- decomposition of adsorbed Al(CH₃)₃Br to adsorbed Al(CH₃)₂Br and adsorbed CH₃ on the Mo(321) surface: rev-vdW-DF2 (remark: this method missed its lab check; the saddle is mainly another motion than the bond's breaking) forward barrier Ea,fwd, referenced to the adsorbed reactant 0.19 eV
- wurtzite CoO(0001) with 5.7 bridging OH per nm² (a model of cobalt's native oxide), reaction O-H* + Ru(EtCp)2 → O-Ru(EtCp)* + EtCpH (Ru(EtCp)2 = bis(ethylcyclopentadienyl)ruthenium) at a full inhibitor layer of butanethiol (bound by BuSH + OH* → C4H9S* + H2O; 5.7 per nm²), less one molecule per cell,, 1.40 nm² cell, gas at 10 Pa: transition-state theory on optB88-vdW//r2SCAN+rVV10 (remark: not checked against measurements; a structure isn't fully relaxed; from a constrained structure, not a true saddle; the final products' energy is unknown; this method nearly closes the oxide's gap; with estimated vibrations) log10(net TOF / s⁻¹) at 150 °C, without competing reactions -59.6, log10(net TOF / s⁻¹) at 250 °C, without competing reactions -48.4, log10(net TOF / s⁻¹) at 350 °C, without competing reactions -40.8
- third transition state in the aqueous cleavage of the Ge-Ge bond of GeH(OH)2-GeH3 (a cluster model of germanium) by F⁻, 3 further explicit waters, etchant at 1 mol/L, associative path; at this point: Ge-O forms: ωB97M-V/SMD//B3LYP-D4 intrinsic atomic orbital (IAO) charge on the Ge center 1.55 e, IAO partial charge of the leaving germanium atom -0.39 e, Wiberg index of the developing Ge···O bond 0.05
- the reaction CuI* + Al* → AlI* + Cu* on Cu(111): rev-vdW-DF2 (remark: this method puts whole depositions too far uphill) reaction energy with each species adsorbed separately -0.18 eV
- Zn-Si co-doped wurtzite GaN with 4.17% Zn and 4.17% Si on the cation sites, zero stress, one Ga₄₄Zn₂Si₂N₄₈ special quasirandom structure (SQS): DFT-LDA (remark: not checked against measurements) cell length a 3.145 angstrom, c 5.131 angstrom
- Ru(0001) (clean surface), reaction Ru(dmbd)(CO)3 → Ru(dmbd)(CO)2* + CO* (Ru(dmbd)(CO)3 = tricarbonyl(2,3-dimethylbutadiene)ruthenium) at a full inhibitor layer of acetylacetone (enol) (bound by Hacac → C5H7O2* + ½ H2; 2.5 per nm²), 1.57 nm² surface unit cell: r2SCAN+rVV10 (remark: not checked against measurements; the inhibitors move aside, over an unknown barrier) reaction energy to the adsorbed products, relative to the separated reactants -1.29 eV
- short-circuited W(110)/Hf₀.₅Zr₀.₅O₂(001)/W(110) capacitor with a polar Pca2_1 film, thickness 8 cation layers, ordered alloy, bcc-W strained to the film's in-plane lattice, single domain, abrupt interfaces, cubic fluorite as the polarization reference, top interface enriched by 1/2 O per outermost cation, polarization pointing down: r2SCAN+rVV10 (remark: not checked against measurements; includes any change in the interface's reconstruction) O insertion energy at the stoichiometric interface (μO from O₂ at 0 K, no correction applied) -4.18 eV per O added
- hexagonal AlN (aluminum nitride) in P6₃mc, Te solute atom at an N lattice site near the I2 SF on (0001), defect charge of +1: PBEsol on r2SCAN geometries (remark: not checked against measurements) dopant segregation energy at the site closest to the fault plane, taken from the side of the polar fault with the lower dopant energy, negative values meaning segregation is favored -0.121 eV
- monoclinic InGaZnO₄ (IGZO) in P2/m, Sn on the In site neighboring a Ga vacancy defect, Ga and Zn ordered in rows, charge -2, on the In site with 6 O at 2.17 to 2.23 Å, atom: O with 1 Sn at 2.03 Å and 2 In at 2.13 Å, 2.0 Å from the defect: HSE06 ΔSCF on r2SCAN geometries (remark: such values missed their lab check) O 1s core-level shift relative to the same site in the perfect crystal -1.06 eV, O 1s core-level binding energy shift relative to the average over O sites in the perfect crystal -1.16 eV
- pristine NiAl (110) facet, O atom (in C2H3O; bonded to C, and to Al of the surface; accepting an H bond from O) of reacted acetic acid (split into C2H3O (on Al and Ni) and OH (on Al and Ni)), 1.08 nm⁻² coverage: PBEsol ΔSCF on r2SCAN+rVV10 geometries (remark: its lab check passed, but had no case like this; other products may be lower) O 1s core-electron binding energy (CEBE) from EF on a scale anchored to one measured line 531.53 eV
- gas-phase reaction ReEt(CO)5 → ReEt(CO)4 + CO: CCSD(T)//PBE0-D3(BJ) (remark: not checked against measurements) reaction enthalpy for bond cleavage at 298 K 111.8 kJ mol⁻¹
- gaseous IrF3(OH), name: trifluoro(hydroxo)iridium: ωB97M-V without VV10//ωB97X-D3(BJ) (remark: not checked against measurements) mean static electronic polarizability volume α′ 7.11 Å3